Formula, Space group, Case, Theory, Remark, Result
H-covered Si(001)-2×1, -, "reaction Ga(CH3)3(g) + H* → Ga(CH3)2* + CH4(g) (exchange with a surface group; the two bonds swap partners) at a surface Ge atom next to Ge, 2.36 nm² cell", r2SCAN+rVV10, not checked against measurements, "energy barrier relative to the adsorbed reactants 0.84 eV; transition-state energy relative to the separated reactants 0.37 eV; reverse barrier from the adsorbed products 1.72 eV; overall kinetic barrier (largest E_later − E_earlier over all pairs of states, counting desorption) 0.84 eV"
amorphous indium zinc oxide with an atomic In:Zn ratio of 1:5, -, "Zn atom (bonded to 4 O at 1.84 to 2.07 Å), defect-free quenched configuration #3", r2SCAN meta-GGA, such values missed their lab check; a learned potential made the glass, ⁶⁷Zn quadrupolar coupling constant C_Q 32.8 MHz; asymmetry η_Q of the quadrupole coupling tensor 0.25
the aqueous cleavage of the In-O bond of In(OH)2(H2O)-OIn(OH)2(H2O) (a cluster model of In2O3) by NH2OH (by its O), -, "3 further explicit waters, etchant at 1 mol/L, a path on which the metal first binds the new group", r2SCAN-D4/SMD//B3LYP-D4, "this method missed its lab check; in ωB97M-V/SMD it lies below a neighboring minimum, so is no barrier from that side; includes the metal's uptake of water; the metal may hold too few waters; forms with a further bridge, which can be much lower, were left out", Gibbs free energy of TS3 (In-O bond cleavage) relative to the separated reactants at 25 °C -44.0 kJ mol⁻¹
gaseous GeH(NMe2)2, -, name: bis(dimethylamido)hydridogermanium, G0W0@ωB97X-D3(BJ)//ωB97X-D3(BJ), not checked against measurements, "negative of the energy of occupied level 13 relative to vacuum, counted from the highest, degenerate levels grouped 15.3 eV; negative of the energy of occupied level 14 relative to vacuum, counted from the highest, degenerate levels grouped 15.4 eV; negative of the energy of occupied level 15 relative to vacuum, counted from the highest, degenerate levels grouped 15.8 eV; negative of the energy of occupied level 16 relative to vacuum, counted from the highest, degenerate levels grouped 17.4 eV; negative of the energy of occupied level 17 relative to vacuum, counted from the highest, degenerate levels grouped 20.0 eV; negative of the energy of occupied level 18 relative to vacuum, counted from the highest, degenerate levels grouped 20.6 eV"
amorphous In-Ga-Zn oxide (In:Ga:Zn = 3:1:1), -, "O atom (neighbours In at 2.10 Å (which has 5 O), In at 2.12 Å (5 O), In at 2.16 Å (6 O)), defect-free, quenched sample 8, 1 eV broadening, energy scale calibrated to ZnO's measured peak", r2SCAN with a full core hole, not checked against measurements; a learned potential made the glass, "σ_peak (O K-edge absorption, 1st of 5 peaks) 0.87 Mb; peak absorption cross section at the oxygen K edge (2nd peak out of 5) 0.81 Mb; O K-edge absorption cross section at the 3rd of 5 peaks 0.66 Mb; σ_abs at the 4th of 5 O K-edge maxima 0.70 Mb; σ_abs at the 5th of 5 O K-edge maxima 0.47 Mb"
AlH3Cl* → AlH3* + Cl* on the Al-terminated Ni2Al3(10-11) surface, -, -, RPBE//rev-vdW-DF2, -, energy barrier for the surface reaction from the adsorbed initial state 0.44 eV
"Er-substituted Pbca ZrO2 (antipolar orthorhombic), Er/(all cations) = 6.25%, compensating O vacancy site fraction = 1.56%", -, "epitaxially strained to the (111) plane of the polar phase at +2% biaxial strain, in its own lowest-energy orientation, single Zr30Er2O63 SQS", HSE06 on r2SCAN+rVV10 geometries, not checked against measurements; 4f levels left out, "HOMO energy relative to the polar Pca2_1 film, anion-aligned -0.07 eV; ΔE_CBM vs polar Pca21 film (anion alignment) 0.10 eV"
stibnite (antimony(III) sulfide), -, H_i, HSE06 hybrid DFT, a lower state may be missing, maximum stable charge state 1 e; lowest stable charge state q -1 e
sapphire (aluminium oxide), -, "Cu_Al, net magnetization 1 μB (q = +1), 2 μB (q = 0)", HSE06 hybrid DFT, such values missed their lab check, "energy of the effective phonon mode at charge +1, 1D configuration coordinate for the +1/0 transition 60 meV; E(q = 0, R_eq of q = +1) − E(q = 0, R_eq of q = 0) 0.95 eV; electron–phonon coupling strength (Huang–Rhys factor) in charge state 0, from the geometry of charge state +1 12; energy of the effective phonon mode at charge 0, 1D configuration coordinate for the +1/0 transition 65 meV; spectral width of the emission at T = 0 K (e⁻ capture, initial q = +1) 0.68 eV"
pristine (001) facet of m-HfO2, -, "surface Hf atom (bonded to 6 O, and to F of the adsorbate; 1.0 Å below the adsorbate-free surface's top heavy atom; one of 2 alike) beside intact adsorbed MoF6, coverage 0.95 × 10¹⁴ cm⁻²", r2SCAN ΔSCF on r2SCAN+rVV10 geometries, "its lab check passed, but had no case like this; the surface is metastable, as it has a lower form; partly dissociated, with a bond stretched by over 18%; its calibration, in a metal, may not carry over; at best metastable, as a reacted form is lower; a bond of the surface opens; less sure for a transition metal in a compound", "Hf 4f7/2 BE (vs. E_vac of the adsorbate-free surface, one-point calibration to experiment) 22.10 eV"
amorphous indium zinc oxide with an atomic In:Zn ratio of 1:2, -, "O atom (neighbours Zn at 1.98 Å (which has 4 O), Zn at 1.99 Å (4 O), Zn at 2.02 Å (4 O), In at 2.15 Å (5 O)), defect-free quenched configuration #4", r2SCAN meta-GGA, not checked against measurements; a learned potential made the glass, "ΔE_B(O 1s, initial state) with respect to the pristine-film O average 0.42 eV"
gas-phase formation of CrO2(OOH)Cl and HCl from CrO2Cl2 and H2O2 by protonolysis, -, -, r2SCAN-D4//ωB97X-D3(BJ), the same calculation in ωB97M-V missed its lab check on activation energies, enthalpy barrier at 298 K with respect to the free reactants on the singlet potential energy surface 46.3 kJ mol⁻¹
gaseous Ta(NtBu)(NEtMe)3, -, name: (tert-butylimido)tris(ethylmethylamido)tantalum (TBTEMT), G0W0@ωB97X-D3(BJ)//ωB97X-D3(BJ), not checked against measurements, "negative of the energy of occupied level 25 relative to vacuum, counted from the highest, degenerate levels grouped 19.1 eV; negative of the energy of occupied level 26 relative to vacuum, counted from the highest, degenerate levels grouped 21.2 eV; negative of the energy of occupied level 27 relative to vacuum, counted from the highest, degenerate levels grouped 21.8 eV; negative of the energy of occupied level 28 relative to vacuum, counted from the highest, degenerate levels grouped 22.0 eV; negative of the energy of occupied level 29 relative to vacuum, counted from the highest, degenerate levels grouped 23.7 eV; negative of the energy of occupied level 30 relative to vacuum, counted from the highest, degenerate levels grouped 25.9 eV"
"O-deficient, Lu-doped monoclinic Hf0.5Zr0.5O2 (P21/c), 6.25% of cation sites holding Lu and 1.56% of O sites empty for charge neutrality", -, "epitaxially strained to the (001) plane of the polar phase at 0% biaxial strain, in its own lowest-energy orientation, single Hf15Zr15Lu2O63 SQS", DFT-LDA, not checked against measurements, "energy difference from the polar Pca2_1 film, E − E_film(Pca2_1) -31.6 meV per formula unit"
a-InGaZnO4 model prepared by cooling at 270 K/ps, -, "In atom (bonded to 5 O; 3.38 Å from the defect) at interstitial H (charge +1; as a hydroxyl; nearest metals Ga at 2.4 Å, Zn at 2.5 Å, Ga at 3.2 Å, Ga at 3.3 Å and In at 3.4 Å)", LAK on r2SCAN geometries, "such values missed their lab check, which had only other elements; a learned potential made the glass", nuclear quadrupole interaction constant C_Q(¹¹⁵In) -96 MHz
amorphous In-Ga-Zn-O (In:Ga:Zn = 2:1:2), -, "In atom (with a share of the trapped electrons; neighbours O at 2.06, 2.21 and 2.33 Å; nearest metal Ga at 2.70 Å; 2.45 Å from the defect) at interstitial H (charge -1; as a hydroxyl; nearest metals Zn at 2.3 Å, Zn at 2.4 Å, In at 2.4 Å, Zn at 2.5 Å and Ga at 3.3 Å)", r2SCAN meta-GGA, "not checked against measurements; a learned potential made the glass; it may ionize in a larger cell; metals trap two of the electrons, and in HSE06 such forms are almost never as stable as charge +1; without the cell's charged background, about 0.2 eV higher per unit of positive charge; with the core hole its sign may differ", "ΔE_B(In 1s, initial state) with respect to the pristine-film In average 0.15 eV; ΔE_B(In 1s, initial state) with respect to the same site in the defect-free cell -0.20 eV"
wurtzite GaN, P63mc, "Mn on Ga's site next to interstitial Li, in its lowest form at each charge", HSE06 hybrid DFT, the pair may not be bound; not checked against measurements, "ΔE_f (q = +2, E_F = E_VBM) at a hydrostatic volume change ΔV/V_0 = -1.5% 98 meV; ΔE_f (q = +2, E_F = E_VBM) at a hydrostatic volume change ΔV/V_0 = +1.5% -96 meV; strain-induced shift in formation energy under -2% in-plane biaxial strain on (001), q = +2, E_F = E_VBM 373 meV; strain-induced shift in formation energy under +2% in-plane biaxial strain on (001), q = +2, E_F = E_VBM -116 meV; change in defect formation energy at -1% strain under uniaxial stress along [100] for charge state +2, most favorable orientation, Fermi level at the VBM 108 meV; change in defect formation energy at +1% strain under uniaxial stress along [100] for charge state +2, most favorable orientation, Fermi level at the VBM -14 meV"
SiBr4* → SiBr3* + Br* on the Si-terminated Mo5Si3(110) surface, -, -, harmonic transition-state theory on optB88-vdW//rev-vdW-DF2, the same calculation in rev-vdW-DF2 missed its lab check on barriers, "200 °C forward rate constant, log10(k/s⁻¹) 10.2; 300 °C forward rate constant, log10(k/s⁻¹) 10.7; 400 °C forward rate constant, log10(k/s⁻¹) 11.0; base-10 logarithm of the per-site reverse rate constant in s⁻¹ at 300 °C and unit coverages -5.4; base-10 logarithm of the reactive sticking coefficient at 300 °C -0.9"
Ti2N, P42/mnm, "interstitial B, another low site, B takes a site of N and pushes that atom out, B next to 6 Ti, host N displaced off the lattice sites, 0.04 Å from the nearest ideal N site", r2SCAN meta-GGA, "rough, from a coarse k-mesh", relaxation volume ΔV_rel 7.9 Å^3
Zn2SiO4 (amorphous), -, "reaction Si-O + CH3OH → Si-OCH3 + H-O of one molecule with one Si-O bond, product, typical Si–O bond of 1.62 Å, attacked Si: 4 O, leaving O: 1 Si, 2 Zn at 120°, 141° to the bond", r2SCAN+rVV10, a learned potential made the glass; other bonds change too, interatomic distance from the attacked Si center to the leaving-group O 3.32 Å; Si–O distance (attacked atom to the molecule's O) 1.68 Å; d(O_molecule–H_transferred) 1.73 Å; d(O_leaving–H_transferred) 0.97 Å
1 ML H(fcc)/Ru(0001), -, "C atom (in a molecule with no bond to the surface; bonded to 2 C and S) of intact adsorbed PhSH, coverage 0.99 × 10¹⁴ cm⁻²", PBEsol ΔSCF on r2SCAN+rVV10 geometries, "not checked against measurements; a charge-transfer final state, so the main line may lie higher", "core-level C 1s binding-energy shift (relative to C bonded to 2 C and S in gaseous PhSH, after adding the adsorbate-free surface's work function) -1.09 eV"
amorphous In-Ga-Zn oxide (In:Ga:Zn = 1:2:1), -, "O atom (bonded to 2 Ga and 1 Zn; 3.11 Å from the defect) at an O vacancy with one H 3.5 Å away (charge -1; as H on metal; the missing O was bonded to 1 In and 2 Ga; the metals nearest to the vacant site are In at 1.5 Å, Ga at 1.7 Å, In at 2.6 Å, Ga at 2.9 Å and Ga at 3.2 Å)", r2SCAN meta-GGA, "not checked against measurements; a learned potential made the glass; metals trap two of the electrons, and in HSE06 such forms are almost never as stable as charge +1; without the cell's charged background, about 0.2 eV higher per unit of positive charge; with the core hole its sign may differ", "ΔE_B(O 1s, initial state) with respect to the pristine-film O average -0.69 eV; ΔE_B(O 1s, initial state) with respect to the same site in the defect-free cell -0.69 eV"
Si dangling bond (backed by three C) with added SH near the interface of Al2O3 on 4H-SiC(0001), -, "0.9 Å inside 4H-SiC from interface 1, Al2O3/4H-SiC on the (0001) Si face", HSE06 hybrid DFT, one site in one model; a metastable level; a lower structure may be missing; the passivant also bonds to other atoms; the passivant doesn't stay bonded at the defect; the defect moves or rebonds away from this site; a nearby site is lower; a lower state of another sort isn't counted; its depth differs with its charge; this method missed its lab check, Fermi level above the 4H-SiC VBM at which charge states +1 and 0 have equal formation energy 0.61 eV
reaction of Mo(N(CH3)2)4 with Al(CH3)3 in the gas phase to give Mo(N(CH3)2)3(CH3) and Al(N(CH3)2)(CH3)2, -, -, ωB97X-D3(BJ), a ground state's spin is unsure, new Mo–C bond length in the first product 2.11 Å; Mayer bond order of the new Mo-C bond in the first product 1.09; partial atomic charge (Hirshfeld) on Mo in product 1 0.62 e
AlI on the θ-CuAl2(101) surface terminated by Al and Cu, -, -, detailed balance with unit sticking on r2SCAN+rVV10//rev-vdW-DF2, the same calculation in rev-vdW-DF2 missed its lab check on binding energies, log10(k_des/s⁻¹) at 200 °C -9.8; log10(k_des/s⁻¹) at 300 °C -5.3; log10(k_des/s⁻¹) at 400 °C -2.2
amorphous In-Ga-Zn-O (In:Ga:Zn = 5:1:6), -, "O atom (neighbours Zn at 1.94 Å (which has 3 O), Zn at 1.98 Å (4 O), Zn at 1.98 Å (4 O), In at 2.16 Å (5 O); 3.17 Å from the defect) at an O vacancy (charge +2; the missing O was bonded to 1 In and 2 Zn; nearest metals In at 2.2 Å, Zn at 2.7 Å, Zn at 2.8 Å, Zn at 2.8 Å and Zn at 3.0 Å), spectrum broadened by 1 eV, photon energies calibrated using the experimental ZnO peak", r2SCAN with half a core hole, such values missed their lab check; a learned potential made the glass; includes a lasting rearrangement of the glass, "photon energy at which the O K-edge absorption cross section first reaches 0.25 Mb 532.01 eV; O K-edge XAS intensity-weighted average energy (IWAE, 528–548 eV) 538.69 eV; O K-edge XAS peak position (1st of 2 peaks) 535.2 eV; O K-edge absorption peak energy (2nd of 2 peaks) 536.8 eV"
ordered GeSe0.25S0.75, P-1, "Sb_Se, alloy with an ordered atomic arrangement", HSE06 hybrid DFT, -, Sb–Ge nearest-neighbour bond length for charge -1 2.67 Å; off-center displacement of Sb (charge state -1) 0.17 Å
2×1-reconstructed Ge(100) with each dimer atom terminated by one H, -, "reaction Ge-H* + AlCl3 → Ge-AlCl2* + HCl (ligand exchange on a hydrogen-ended surface), 1.28 nm² supercell", transition-state theory on RPBE//r2SCAN+rVV10, not checked against measurements; a higher saddle may lie on the way; other bonds change too, log10 of the gas-surface reaction rate in s⁻¹ per free site at a reactant gas pressure of 1 Torr and 100 °C -15.6; log10 of the gas-surface reaction rate in s⁻¹ per free site at a reactant gas pressure of 1 Torr and 200 °C -11.9; log10 of the gas-surface reaction rate in s⁻¹ per free site at a reactant gas pressure of 1 Torr and 300 °C -9.5; log10 of the gas-surface reaction rate in s⁻¹ per free site at a reactant gas pressure of 1 Torr and 400 °C -7.7
monoclinic ZrO2, P21/c, "Cl on O's site next to F on O's site, charge +1, spin 1/2, on the O site with 3 Zr at a mean 2.09 Å and the O site with 3 Zr at a mean 2.09 Å, about C1 symmetry, nucleus: O with 4 Zr at 2.17 to 2.26 Å, 2.17 Å from the atom with the most spin", HSE06 hybrid DFT, -, isotropic ¹⁷O hyperfine constant A_iso -0.39 MHz; A_dip(¹⁷O) (A∥ = A_iso + 2A_dip) -2.98 MHz; C_Q(¹⁷O) -1.05 MHz; asymmetry of the EFG tensor 0.48; N↑ − N↓ in the atom's Voronoi cell 0.037 electrons; integrated p spin density inside the atomic PAW sphere 0.004 electrons
reaction [TeO(C2H3O2)(OH)4]⁻(aq) ⇌ [TeO2(C2H3O2)(OH)3]²⁻(aq) + H⁺(aq), -, "ligand, in any protonation state: acetate", LC-ωPBE-D3(BJ)/SMD//B3LYP-D4 with no outer waters and a literature proton hydration energy, the same calculation in ωB97M-V/SMD missed its lab check; the method's mean absolute error on like measurements is 4.1 log units, acidity constant pK_a at 25 °C 15.6
nickel trialuminide, Pnma, "cementite-type, c < a < b, (110) plane sheared toward [001], other stresses relaxed", r2SCAN meta-GGA, not checked against measurements; the crystal gives way abruptly, γ_eng at τ_peak 13.1 %
"initially bare tetragonal SrTiO3(001), SrO-ended, after adsorbing 14.9 HCl per nm²", -, "removal of one surface atom as H2O(g), 1.21 nm² cell", HSE06//r2SCAN+rVV10, "not checked against measurements; a lower structure may exist; a rebuilt layer, which a real surface needn't reach; an upper bound", "E_removal (easiest site found, any ligands from the surface) 0.60 eV"